Calculated properties

r2SCAN with HSE06 band edges gives a vanadium atom occupying a germanium lattice site in Ca2Ge7O16 in P-4b2 (on the 4g position, fractional coordinates 0.37, 0.87, 0) a number of unpaired electrons (q = +1) of 0.00, a number of unpaired electrons (q = 0) of 1 and a number of unpaired electrons (q = -1) of 2.
r2SCAN with HSE06 band edges predicts that the Hf_{i} defect in Y4Hf3O12 in P-1 (defect formation energy minimized over growth conditions) (remark: further charges may be stable) has an energy of formation for net charge +4 with the electron chemical potential at the VBM of -13.46 eV, an energy of formation for net charge +3 with the electron chemical potential at the VBM of -9.11 eV, an energy of formation for net charge +2 with the electron chemical potential at the VBM of -4.81 eV, an energy of formation for net charge +1 with the electron chemical potential at the VBM of 0.00 eV, an energy of formation for net charge 0 with the electron chemical potential at the VBM of 5.11 eV and an energy of formation for net charge -1 with the electron chemical potential at the VBM of 10.33 eV.